r2SCAN + one-dimensional multiphonon theory with HSE06 coupling run on beta-Ga2O3 (C2/m), Hg on Ga's site, on the Ga site with 6 O neighbours at a mean 2.00 Å, net spin 2 μB at charge +1 and 1 μB at charge 0 (remark: the host also self-traps holes; from an extrapolated curve; depends on where the coupling is taken; such values missed their lab check badly, and real capture can be far faster) finished: direct multiphonon capture cross-section at 300 K (hole capture at charge 0) = 3.8e-15 cm²
PBE0-D3(BJ)//ωB97X-D3(BJ) run on gas-phase ion-pair formation e⁻ + ZrCpCl2 → ZrCpCl⁺ + Cl⁻ + e⁻ (remark: not checked against measurements) finished: thermochemical threshold energy at 0 K = 7.85 eV
B2GP-PLYP-D3(BJ)//ωB97X-D3(BJ) run on gaseous RhClBr⁻, triplet, anion of: bromochlororhodium (remark: the singlet is spin-contaminated, so the true gap is probably about twice this) finished: electronic energy of the singlet relative to the triplet = 0.47 eV
ωB97M-V/SMD//B3LYP-D4 run on fifth transition state in the aqueous cleavage of the Si-N bond of Si(NH2)F2-N(SiH3)2 (a cluster model of silicon nitride) by water (helped by H3PO4), 3 further explicit waters, etchant at 1 mol/L, associative path; at this point: H transfer finished: Si-N Wiberg bond order (bond to the leaving group) = 0.61, intrinsic atomic orbital charge on the central Si = 1.91 e, intrinsic atomic orbital charge on the leaving N = -1.22 e
HISS run on sapphire (alumina), native O interstitial (O_i), M_tot = 1 μ_B at q = +1, M_tot = 0 μ_B at q = 0 (remark: the carrier changes its orbital on the way; from an extrapolated curve; such barriers missed their lab check, and real ones can be far lower) finished: classical capture barrier from the configuration-coordinate curves (hole capture at charge 0) = 0.00 eV
HSE06 ΔSCF on r2SCAN+rVV10 geometries run on a-InGaZnO4 (6.9 OH/nm²), N atom (in C8H25N4Sn; bonded to 2 C and Sn, and to Ga of the surface) of reacted Sn(NMe2)4 (turned into C8H25N4Sn (with H from the slab, on Ga and O)), surface coverage 0.86 nm⁻² (remark: its lab check passed, but had no case like this; one small patch, and a learned potential made the glass; the surface is metastable, as it has a lower form; other products may be lower) finished: core-level N 1s binding energy (from the vacuum level of the adsorbate-free surface, calibrated to one measured line) = 404.10 eV
r2SCAN run on wurtzite GaN with Zn on 25% of the cation sites and Nb on 12.5% of the cation sites, stress-free, one quasi-random Ga30Zn12Nb6N48 cell, single domain (remark: not checked against measurements) finished: elastic constant C11 = 293 GPa, elastic constant C12 = 127 GPa, elastic constant C13 = 102 GPa, elastic constant C33 = 297 GPa, elastic constant C44 = 75 GPa
LDA run on wurtzite GaN co-doped with Be (4.17% of cation sites) and Sn (4.17% of cation sites), fully relaxed, single Ga44Be2Sn2N48 SQS (remark: not checked against measurements) finished: longitudinal sound speed along c at open circuit = 8.07 km/s
rev-vdW-DF2//r2SCAN+rVV10 run on XeF2 adsorbed on β-Si3N4(0001) with 6.0 NH2 and 6.0 NH per nm², coverage 0.67 per nm², reacted: split into Xe (unbound), F (unbound) and F (on Si), 2 Xe-F bonds opened (remark: not checked against measurements) finished: reactive adsorption energy from the gas (negative if exothermic) = -2.76 eV
ωB97M-V//r2SCAN+rVV10 run on BH3 adsorbed on the hydroxylated monoclinic ZrO2 (-111) surface (4.5 bridging OH/nm²), intact molecule, surface coverage 0.75 nm^-2 (remark: not checked against measurements; counts from the monomer, though the vapour can be largely dimers; a bond of the surface opens) finished: adsorption energy (negative if bound) = -2.16 eV
RPBE//rev-vdW-DF2 run on reaction acac* → CH3CCHC(CH3)O* + O* on Al/Ir-terminated IrAl(110), acac: acetylacetonate finished: activation barrier from the adsorbed reactant = 0.42 eV
r2SCAN + T-matrix and Boltzmann transport run on 4H-SiC (P63mc), Li on C's site, 4H polytype, quasi-cubic (k) C site, charge +3, Li relaxed off the site, like an interstitial beside a vacancy, no free-carrier scattering, averaged over directions (remark: this method missed its lab check on dopants that give free carriers; the defect's scattering is probably a little low) finished: threshold defect concentration (lowering the lattice thermal conductivity at 300 K by 10%) = 2.6e+18 cm⁻³, threshold defect concentration (lowering the lattice thermal conductivity at 300 K by 50%) = 4.9e+19 cm⁻³
RPBE//rev-vdW-DF2 run on the reaction SiF3I* → SiF3* + I* on Ni/Si-terminated NiSi(111) (remark: the reactant is unbound in this method, so this means little) finished: activation barrier from the adsorbed reactant = 0.48 eV
harmonic transition-state theory on optB88-vdW//rev-vdW-DF2 run on CHNH* → CH* + NH* on the Si-terminated ZrSi2(021) surface (c < a < b) (remark: the same calculation in rev-vdW-DF2 missed its lab check on barriers) finished: log10 of the forward rate constant in s⁻¹ (200 °C) = 5.2, log10 of the forward rate constant in s⁻¹ (300 °C) = 6.6, log10 of the forward rate constant in s⁻¹ (400 °C) = 7.5, log10 of the backward rate constant in s⁻¹ (300 °C, per site at unit coverages) = -5.0
LC-ωPBE-D3(BJ)/SMD//B3LYP-D4 with no outer waters run on aqueous equilibrium [WO4]²⁻ + C2H4O2 + H2O ⇌ [WO2(C2H3O2)(OH)3]²⁻, ligand, in any protonation state: acetate (remark: not checked against measurements, and ωB97M-V/SMD's mean absolute error on binding constants is 8.1 log units) finished: log10 of the equilibrium constant at 25 °C = -3.1
RPBE on rescaled r2SCAN geometries run on molybdenum phosphide (P-6m2, #187), freestanding NW (wire axis ∥ [0001], D = 0.76 nm), wire stoichiometry Mo5P5, 10 atoms in the 1D unit cell, temperature 300 K, axial current flow (remark: not checked against measurements; functionals differ widely on its moments) finished: ballistic conductance = 3.51 G₀, ballistic conductance per cross-sectional area = 0.593 ×10¹⁵ S/m², ratio to the bulk's ballistic conductance per area = 0.805, ratio to the bulk's conductivity (at the same constant relaxation time) = 0.551, share of the ballistic conductance in the majority spin channel = 54 %
HSE06 on r2SCAN geometries run on amorphous oxide with a metal composition of In:Ga:Zn = 1:3:2, O atom (bonded to 1 In, 2 Ga and 1 Zn; 2.45 Å from the defect) at an O vacancy holding one H (charge +1; as H on metal; the missing O was bonded to 3 Ga and 1 Zn; nearest metals Ga at 1.8 Å, Ga at 2.2 Å, Ga at 2.3 Å, Zn at 2.3 Å and Ga at 2.9 Å) (remark: such values missed their lab check; a learned potential made the glass) finished: quadrupole coupling C_Q of ¹⁷O = 2.26 MHz
r2SCAN-D4//ωB97X-D3(BJ) run on dissociation of gaseous (CF3)2C=CH2 into (CF3)2CCH and H, parent molecule: hexafluoroisobutene (remark: not checked against measurements) finished: bond dissociation energy at 0 K = 4.63 eV
PBEsol + dilute-defect thermodynamics run on ZrAl (Cmcm, #63), 0.2 at% Zr above stoichiometry (remark: the same calculation in r2SCAN missed its lab check on diffusion in compounds; a lower path may exist) finished: effective activation energy at 300 °C of diffusion by the divacancy, formation plus migration (along c) = 5.36 eV
rev-vdW-DF2 run on Ag_Se defect in a free-standing 2H-MoSe2 monolayer finished: most stable charge with Fermi level in mid gap = 0.00 e
RPBE run on Σ13[-111](431) symmetrical tilt grain boundary in body-centered cubic molybdenum (remark: the same calculation in r2SCAN missed its lab check) finished: grain boundary energy = 1.730 J/m²
ωB97X-D3(BJ) run on pre-reactive complex in the gas-phase reaction of Mo(CO)5 with B(OH)(OSiH3)2 to give MoH(OB(OSiH3)2)(CO)5, singlet; second reactant: a molecular model of boron's hydroxyl; surface modeled: silica finished: H-O distance (bond that the reaction breaks) = 0.97 Å, H-O Mayer bond order (bond that the reaction breaks) = 0.89, Mo-H distance (bond that the reaction forms) = 2.75 Å, Mo-H Mayer bond order (bond that the reaction forms) = 0.03, Mo-O distance (bond that the reaction forms) = 2.39 Å, Mo-O Mayer bond order (bond that the reaction forms) = 0.23
r2SCAN + spin-orbit coupling + Boltzmann transport with a constant mean free path run on PdAl2 (Fm-3m, #225), after r2SCAN structural relaxation (remark: the same calculation in r2SCAN missed its lab check) finished: apparent carrier density from the size of the mean Hall coefficient at 295 K = 11.6 ×10²² cm⁻³, Hall mobility at 295 K per nm of mean free path = 0.680 cm²/(V s)
B3LYP-D4/C-PCM run on Si–Si bond cleavage in the SiGe cluster model SiH(GeH3)(SiH3)-SiH3 by OH⁻ in aqueous solution, with 3 extra explicit water molecules and 1 M etchant, via an associative route (remark: this method missed its lab check) finished: Gibbs energy rise at 25 °C (between the two points that set ωB97M-V's barrier) = 82.4 kJ/mol